KAg<sub>7</sub>Br<sub>12</sub> in Im-3 was studied in hybrid DFT (HSE06), where its max abs(m) in Ag atomic spheres equals 0.24 μ_B and its max abs(m) in Br atomic spheres equals 0.19 μ_B.
Tc(SeO<sub>3</sub>)<sub>2</sub> in P2<sub>1</sub>/c was studied in DFT (r2SCAN), where its d<sub>NN</sub>(Se–O) equals 1.71 Å and its d<sub>NN</sub>(Tc–O) equals 2.00 Å.
Eu<sub>2</sub>IrGa<sub>3</sub> in P6<sub>3</sub>/mmc was studied in DFT (r2SCAN), where its net magnetic moment μ equals 0.0 μB per atom.
Within r²SCAN+rVV10, NiZrTe<sub>2</sub> in Cmce is found to have a N(E<sub>F</sub>) of 0.21 per eV per atom.
Within DFT (r2SCAN), YPdPb in P-62m is found to have a perceptual lightness L* of 75, an a* of 8, a color parameter b* of 0.00 and a colour coordinate C* (CIELAB) of 8.
Within DFT (r2SCAN), Zr2NiPt in P21/m is found to have an unscreened free-carrier plasma energy ħω_p of 3.52 eV, a minimum unscreened plasma energy over polarizations of 3.21 eV, a lowest plasmon frequency of 14.72 eV, a solar absorptivity of the opaque material of 42 %, a visible light transmittance of a 10 nm film of 24 % and an energy width ΔE of the hyperbolic window of 0.00 eV.
CaY2BiO6 in R3 was studied in DFT (r2SCAN), where its volume per atom equals 15 Å3/atom.
Within DFT (r2SCAN), La2BiO5 in C2 is found to have a mean net atomic charge of La from Bader analysis of 2.15 e, a mean net atomic charge of Bi from Bader analysis of 2.15 e and a mean net atomic charge of O from Bader analysis of -1.29 e.
Within DFT (r2SCAN), Y4Ge7 in C2221 is found to have a formation energy per atom of -0.7 eV atom⁻¹.
Within r²SCAN+U, Gd<sub>3</sub>MoO<sub>7</sub> in Pnma is found to have a mean net atomic charge of Gd from Bader analysis of 2.17 e, a mean net atomic charge of Mo from Bader analysis of 2.65 e and a mean net atomic charge of O from Bader analysis of -1.31 e.
Within r²SCAN+U, CrWO<sub>4</sub> in P2<sub>1</sub>/c is found to have a conduction-band effective mass of 0.73 mₑ.
Hf<sub>2</sub>InN in R3m was studied in DFT (r2SCAN), where its avg. Bader vol. (Hf) equals 14.9 Å3, its avg. Bader vol. (In) equals 25.3 Å3 and its avg. Bader vol. (N) equals 11.8 Å3.
Within DFT (r2SCAN), Pt3B in P6322 (remark: metallic, and in good metals electrons carry most of the heat) is found to have a Pugh's ductility index (B/G) of 7.41, a speed of sound (longitudinal) of 4.02 km s⁻¹, a shear wave velocity of 1.36 km s⁻¹, an average elastic wave velocity v<sub>m</sub> of 1.55 km s⁻¹, a T<sub>Debye</sub> of 193 K and a glass limit of κ<sub>lat</sub> of 0.66 W/(m·K).
FeRh7 in Fm-3m was studied in DFT (r2SCAN), where its V<sub>zz</sub> at the Fe nucleus equals -0.28 ×10²¹ V/m² and its Fe-site field-gradient asymmetry parameter equals 0.00.
Within r²SCAN+rVV10, C<sub>22</sub>H<sub>24</sub>O<sub>16</sub>Pr<sub>2</sub> in P-1 (remark: 4f levels left out) is found to have a pressure coefficient of the band gap dE_g/dP of -158 meV/GPa, a calculated volume deformation potential of the band gap a<sub>V</sub> of 2.76 eV, a calculated logarithmic volume derivative of the minimum direct bandgap of 0.42 eV and an inverse volume compressibility of 17.5 GPa.
Cs<sub>2</sub>ZnGe<sub>2</sub>O<sub>6</sub> in C222<sub>1</sub> was studied in DFT (r2SCAN), where its hole effective mass along the c axis equals 5.6 mₑ, its hole eff. mass (a direction) equals 10 mₑ and its hole effective mass along the b axis equals 22 mₑ.
TlCu(CO<sub>3</sub>)(OH) in P6<sub>3</sub>/m was studied in r²SCAN+U+rVV10, where its V<sub>zz</sub> at the Tl nucleus equals -13.5 ×10²¹ V/m², its Tl-site field-gradient asymmetry parameter equals 0.02, its V<sub>zz</sub> at the Cu nucleus equals -15.9 ×10²¹ V/m², its Cu-site field-gradient asymmetry parameter equals 0.10, its Cu NQCC (absolute value) equals 84.8 MHz and its maximum copper nuclear quadrupole resonance (NQR) frequency equals 42.5 MHz.
Within DFT (r2SCAN), CoPSe in P21/c is found to have a d<sub>NN</sub>(Co–P) of 2.21 Å and a d<sub>NN</sub>(P–Se) of 2.34 Å.
Within r²SCAN+rVV10, AcSiBr in R-3m is found to have a formation energy per atom of -1.4 eV atom⁻¹.
Within hybrid DFT (HSE06), NaSm<sub>3</sub>Ti<sub>2</sub>Sb<sub>2</sub>O<sub>14</sub> in C2/m (remark: 4f levels left out) is found to have a calculated electronic band gap of 4.0 eV.
Within DFT (r2SCAN), Sr<sub>2</sub>PdCu<sub>4</sub>Si<sub>3</sub> in P-4m2 is found to have a N_4d(E<sub>F</sub>) of Sr in states/(eV·Sr atom) of 0.36, a N_4d(E<sub>F</sub>) of Pd in states/(eV·Pd atom) of 0.29, a N_3d(E<sub>F</sub>) of Cu in states/(eV·Cu atom) of 0.14 and a N_3p(E<sub>F</sub>) of Si in states/(eV·Si atom) of 0.61.
K<sub>3</sub>ScCl<sub>6</sub> in R-3 was studied in r²SCAN+rVV10, where its d<sub>NN</sub>(Sc–Cl) equals 2.50 Å and its d<sub>NN</sub>(K–Cl) equals 3.07 Å.
Within r²SCAN shifted to the HSE06 gap, Ca<sub>4</sub>RuO<sub>6</sub> in R-3c is found to have a calculated absorption onset energy minus bandgap of 0.21 eV, a direct absorption onset at α = 10 μm⁻¹ of 3.07 eV, a direct absorption coefficient at 589 nm of 0.86 per μm and an ideal PCE at 0.5 μm absorber thickness (direct transitions only) of 13.3 %.
C<sub>8</sub>H<sub>16</sub>N<sub>4</sub>S<sub>2</sub> in C2/c was studied in r²SCAN+rVV10, where its calculated electronic band gap equals 1.7 eV.
Within DFT (r2SCAN), CaRuAsF in P4/nmm is found to have an imaginary part of the dielectric constant due to interband transitions at 0.5 eV of 2.2, an imaginary part of the dielectric constant due to interband transitions at 0.75 eV of 4.8, an imaginary part of the dielectric constant due to interband transitions at 1 eV of 4.6, an imaginary part of the dielectric constant due to interband transitions at 1.25 eV of 4.8, an imaginary part of the dielectric constant due to interband transitions at 1.5 eV of 4.6 and an imaginary part of the dielectric constant due to interband transitions at 2 eV of 13.
Ca<sub>2</sub>Cu<sub>3</sub>Ga<sub>2</sub> in C2/m was studied in DFT (r2SCAN), where its bulk modulus equals 61 GPa.
Within DFT (r2SCAN), Tl2HfSi2O7 in P21/m is found to have a mean net atomic charge of Tl from Bader analysis of 0.79 e, a mean net atomic charge of Hf from Bader analysis of 2.82 e, a mean net atomic charge of Si from Bader analysis of 3.32 e and a mean net atomic charge of O from Bader analysis of -1.58 e.
Within DFT (r2SCAN), Zr<sub>2</sub>PdAl<sub>3</sub> in R-3m (remark: metallic, and in good metals electrons carry most of the heat) is found to have a Wiedemann–Franz electronic thermal conductivity at 300 K of 19 W/(m·K), a Pugh's ductility index (B/G) of 1.60, a speed of sound (longitudinal) of 6.42 km s⁻¹, a shear wave velocity of 3.75 km s⁻¹, an average elastic wave velocity v<sub>m</sub> of 4.16 km s⁻¹, a T<sub>Debye</sub> of 478 K and a glass limit of κ<sub>lat</sub> of 1.2 W/(m·K).
Within DFT (r2SCAN), ZrPd3Zn2 in P4/mmm is found to have a bulk modulus of 154 GPa.
Within r²SCAN+rVV10, Y6Te2S in C2/m is found to have an imaginary part of the dielectric constant due to interband transitions at 0.5 eV of 39, an imaginary part of the dielectric constant due to interband transitions at 0.75 eV of 32, an imaginary part of the dielectric constant due to interband transitions at 1 eV of 22, an imaginary part of the dielectric constant due to interband transitions at 1.25 eV of 17, an imaginary part of the dielectric constant due to interband transitions at 1.5 eV of 16 and an imaginary part of the dielectric constant due to interband transitions at 2 eV of 14.
Y<sub>6</sub>SnSb<sub>5</sub> in C2/m was studied in r²SCAN+rVV10, where its C<sub>abs</sub>/V of a small sphere in water (400–700 nm) equals 14 μm²/μm³ and its C<sub>abs</sub>/V of a small sphere in water (700–1350 nm) equals 8.8 μm²/μm³.
AgPdF<sub>4</sub> in P2<sub>1</sub>/c was studied in DFT (r2SCAN), where its G-modulus equals 18.1 GPa, its elastic modulus (E) equals 49.5 GPa, its negative ratio of transverse to axial strain equals 0.36, its mass per unit volume equals 5.95 g/cm³, its inverse volume compressibility equals 54.6 GPa and its universal anisotropy equals 1.8.